## CuPtSb (#216)
r2SCAN results
lattice constant a: 6.094 Å
calculated density: 11.16 g cm⁻³
mean nearest-neighbour distance: 2.639 Å

## MgZnSe2 (#115), (001) biaxial strain, ε = +2.25%
r2SCAN results
lattice constant a: 4.186 Å
unit cell dimension c: 5.664 Å
calculated density: 4.142 g cm⁻³
mean nearest-neighbour distance: 2.509 Å
shortest Mg–neighbor distance in the first coordination shell: 2.566 Å
maximum distance from Mg to its first-shell neighbors: 2.566 Å

## stannite Cu2ZnSiS4 (I-42m)
r2SCAN results
lattice constant a: 5.225 Å
unit cell dimension c: 10.48 Å
calculated density: 4.047 g cm⁻³
mean nearest-neighbour distance: 2.210 Å
experiment: Cu2ZnSiS4 (α, orthorhombic): density 3.964 g/cm³ (X-ray density)

## BeTe (#166)
HSE06+D3 results
lattice constant a: 6.792 Å
lattice constant b: 3.922 Å
unit cell dimension c: 7.370 Å
calculated density: 4.856 g cm⁻³
mean nearest-neighbour distance: 2.437 Å
mean nearest-neighbour (NN) distance of tellurium for a coordination number of 4: 2.453 Å
experiment: BeTe (zincblende, F-43m): density 5.09 g/cm³ (calculated (X-ray) density)